crystal; symmetry; case; method; remark; result
amorphous In-Zn-O with In:Zn = 1:1; -; "O atom (of a hydroxyl; neighbours Zn at 2.03 Å (which has 5 O), In at 2.27 Å (6 O), In at 2.36 Å (5 O); H at 0.984 Å; 0.98 Å from the defect) at interstitial H (charge +1; as a hydroxyl; nearest metals Zn at 2.5 Å, Zn at 2.6 Å, Zn at 2.6 Å, In at 2.6 Å and In at 2.8 Å)"; LAK ΔSCF on r2SCAN geometries; "a learned potential made the glass; without the cell's charged background, about 0.2 eV higher per unit of positive charge"; XPS chemical shift ΔEb of the O 1s level relative to its mean in the defect-free film 1.34 eV
Ti3AlC(001)/amorphous HfO2/Ti3AlC(001); -; "added O atom (bonded to 1 Al at 1.85 Å, 1 Hf at 2.02 Å and 2 Ti at 2.22 to 2.36 Å; 1.2 Å outside the electrode's outer plane) at interstitial O (1.2 Å outside the electrode's outer plane) in a stack"; LAK ΔSCF on r2SCAN geometries; "atoms' shifts narrowly missed their lab check; one small model of the interface; includes a wider rearrangement of the stack; the stack's own moments are left out; the shift's zero is unsure by a few tenths of an eV"; O 1s core-level shift relative to the mean binding energy 3 to 5.5 Å from the metal in defect-free amorphous HfO2 -0.49 eV
amorphous oxide with a metal composition of In:Ga:Zn = 5:1:3; -; "O atom (neighbours Ga at 1.82 Å (which has 4 O), Zn at 1.99 Å (4 O), In at 2.10 Å (5 O); 2.57 Å from the defect) at an O vacancy (charge +2; the missing O was bonded to 2 In and 1 Ga; nearest metals In at 1.4 Å, In at 2.5 Å, Zn at 2.9 Å, Ga at 3.0 Å and Zn at 3.3 Å)"; HSE06 ΔSCF on r2SCAN geometries; "not checked against measurements; a learned potential made the glass; includes a lasting rearrangement of the glass; without the cell's charged background, about 0.2 eV higher per unit of positive charge"; XPS chemical shift ΔEb of the O 1s level relative to its mean in the defect-free film 0.18 eV
(100)-oriented orthorhombic HfO2 on amorphous SiO2; -; "O atom (bonded to 1 H at 0.96 Å, 1 Si at 1.67 Å and 1 Hf at 2.30 Å; bonded to the added H; 0.9 Å into the amorphous SiO2 from the interface) at interstitial H (charge +1; 1.4 Å into the amorphous SiO2 from the interface) in a stack"; r2SCAN ΔSCF on HSE06 geometries; "atoms' shifts narrowly missed their lab check; one small model of the interface; includes this model's interface dipole"; O 1s core-level binding-energy shift relative to the mean line inside the defect-free orthorhombic HfO2 3.04 eV
monoclinic HfO2; P21/c; Ba on Hf's site next to interstitial H, charge -1, atom: O with 2 Hf at 1.94 to 2.05 Å and 1 Ba at 2.38 Å, 2.4 Å from the defect; HSE06 ΔSCF on r2SCAN geometries; such values missed their lab check; "ΔEB(O 1s) relative to the same site in the perfect lattice -0.92 eV; O 1s core-level shift with respect to the site-averaged pristine bulk value -1.18 eV"
GaN capped with SiO2 on its polar surfaces; -; "O atom (bonded to 3 Ga at 1.91 to 1.95 Å; 0.3 Å from the defect's centre; 1.4 Å into the GaN from the interface at the Ga face (0001) of GaN) at an N vacancy (charge -1; 1.3 Å into the GaN from the interface at the Ga face (0001) of GaN) in a stack"; PBEsol ΔSCF on HSE06 geometries; "atoms' shifts narrowly missed their lab check; one small model of the interface; atoms move off their sites"; "change in the same atom's O 1s binding energy on introducing the defect 0.43 eV; initial-state term of ΔEB(O 1s) relative to the same atom in the defect-free model 1.45 eV; O 1s chemical shift due to final-state effects, relative to the same atom in the defect-free system -1.02 eV"
(101)-oriented α-cristobalite SiO2 with surface concentrations of 2.4 × 10¹⁴ OSi(CH3)3/cm² and 2.4 × 10¹⁴ OH/cm²; -; "O atom (in a molecule with no bond to the surface; bonded to C; accepting an H bond from O) of intact adsorbed CF3COOH, surface coverage 0.61 nm⁻²"; r2SCAN ΔSCF on r2SCAN+rVV10 geometries; "not checked against measurements; one of several forms of this termination; at best metastable, as a reacted form is lower"; "EB(O 1s) − EB(O 1s, O bonded to C in CF3COOH gas) -1.49 eV; initial-state contribution to the O 1s core-level shift relative to O bonded to C in gas-phase CF3COOH -0.33 eV; final-state contribution to the O 1s core-level shift relative to O bonded to C in gas-phase CF3COOH -1.16 eV"
SiO2-on-silicon system with (110) substrate orientation; -; "O atom (bonded to 2 Si at 1.62 Å with an angle of 127°; 2.2 Å from the defect's centre; 5.3 Å into the amorphous SiO2 from the interface) at a Si dangling bond (backed by three O) with added Cl (charge 0; 4.6 Å into the amorphous SiO2 from the interface) in a stack"; PBEsol ΔSCF on HSE06 geometries; "atoms' shifts narrowly missed their lab check; one small model of the interface"; "change in the same atom's O 1s binding energy on introducing the defect 0.18 eV; initial-state term of ΔEB(O 1s) relative to the same atom in the defect-free model 0.19 eV; O 1s chemical shift due to final-state effects, relative to the same atom in the defect-free system -0.01 eV"
amorphous In-Zn-O with In:Zn = 1:2; -; "O atom (neighbours Zn at 1.94 Å (which has 4 O), Zn at 2.06 Å (4 O), Zn at 2.07 Å (4 O), In at 2.19 Å (5 O); 1.76 Å from the defect) at an O vacancy holding one H (charge +1; as H on metal; the missing O was bonded to 2 In and 2 Zn; nearest metals Zn at 1.9 Å, In at 2.0 Å, Zn at 2.3 Å, In at 2.4 Å and Zn at 3.3 Å)"; LAK ΔSCF on r2SCAN geometries; "not checked against measurements; a learned potential made the glass; without the cell's charged background, about 0.2 eV higher per unit of positive charge"; XPS chemical shift ΔEb of the O 1s level relative to its mean in the defect-free film 0.08 eV
HfZrO4; Pc; Sc on Hf's site next to Sc on Hf's site, polar orthorhombic phase, Hf and Zr in alternate (001) planes, charge 0, atom: O with 1 O at 1.49 Å, 2 Sc at 2.19 to 2.26 Å and 1 Zr at 2.36 Å, 2.2 Å from the defect; r2SCAN ΔSCF; such values missed their lab check; "ΔEB(O 1s) relative to the same site in the perfect lattice 2.56 eV; O 1s core-level shift with respect to the site-averaged pristine bulk value 2.34 eV; O 1s initial-state CLS vs. the equivalent site in defect-free bulk 2.52 eV; core-hole screening component of the oxygen 1s XPS chemical shift vs. the same crystallographic site in the defect-free crystal 0.04 eV"
cubic yttrium oxide; Ia-3; complex of Ca on the Y site and a H interstitial defect, charge 0, on the Y site with 6 O at 2.28 Å, atom: O with 1 H at 0.99 Å, 3 Y at 2.34 to 2.62 Å, 1 Ca at 2.45 Å and 1 O at 2.80 Å, 1.0 Å from the defect; HSE06 ΔSCF on r2SCAN geometries; such values missed their lab check; EB(O 1s) − EB(O 1s, perfect crystal) 2.50 eV
amorphous HfO2 film on amorphous Al2O3; -; "O atom (bonded to 1 H at 1.02 Å and 2 Al at 1.77 to 1.83 Å; bonded to the added H; 4.1 Å into the amorphous Al2O3 from the interface) at interstitial H (charge +1; 4.9 Å into the amorphous Al2O3 from the interface) in a stack"; r2SCAN ΔSCF on HSE06 geometries; "atoms' shifts narrowly missed their lab check; one small model of the interface"; change in the same atom's O 1s binding energy on introducing the defect 1.49 eV
amorphous Ta2O5 between TiN(001) electrodes with 5.2 more O per nm²; -; "O atom (bonded to 1 Al at 1.79 Å and 1 Ta at 1.87 Å with an angle of 144°; bonded to the added Al; 2.0 Å into the amorphous Ta2O5 from the electrode's outer plane) at Al on Ti's site (0.3 Å outside the electrode's outer plane) in a stack"; LAK ΔSCF on r2SCAN geometries; "atoms' shifts narrowly missed their lab check; one small model of the interface"; change in the same atom's O 1s binding energy on introducing the defect 0.17 eV
Si2N2O-on-silicon system with (001) substrate orientation; -; "O atom (bonded to 2 Si at 1.61 to 1.62 Å with an angle of 130°; 3.0 Å from the defect's centre; 1.8 Å into the amorphous Si2N2O from the interface) at a Si dangling bond (backed by three Si) with added F (charge 0; 0.3 Å into the Si from the interface) in a stack"; HSE06 ΔSCF; "atoms' shifts narrowly missed their lab check; one small model of the interface"; O 1s binding energy shift relative to the average inside the defect-free amorphous Si2N2O 0.47 eV
amorphous oxide with a metal composition of In:Ga:Zn = 3:2:1; -; "O atom (of a hydroxyl; neighbours Ga at 2.04 Å (which has 5 O), In at 2.22 Å (6 O), In at 2.41 Å (6 O); H at 0.972 Å; 0.97 Å from the defect) at interstitial H (charge +1; as a hydroxyl; nearest metals Ga at 2.5 Å, In at 2.6 Å, In at 2.8 Å, In at 3.1 Å and In at 3.3 Å)"; HSE06 ΔSCF on r2SCAN geometries; "a learned potential made the glass; without the cell's charged background, about 0.2 eV higher per unit of positive charge"; XPS chemical shift ΔEb of the O 1s level relative to its mean in the defect-free film 1.83 eV
amorphous In-Ga oxide (In:Ga = 1:5); -; "O atom (neighbours Ga at 1.88 Å (which has 4 O), Ga at 1.90 Å (4 O), Ga at 1.93 Å (4 O); 3.81 Å from the defect) at an O vacancy (charge +2; the missing O was bonded to 3 Ga; nearest metals Ga at 1.7 Å, Ga at 2.1 Å, Ga at 2.2 Å, Ga at 2.5 Å and Ga at 3.3 Å)"; LAK ΔSCF on r2SCAN geometries; "not checked against measurements; a learned potential made the glass; without the cell's charged background, about 0.2 eV higher per unit of positive charge"; XPS chemical shift ΔEb of the O 1s level relative to its mean in the defect-free film 0.80 eV